Tl3K2RbBr6 [C2/m, No. 12] by r2SCAN+rVV10 → energy separation between the two highest valence bands 0.06 eV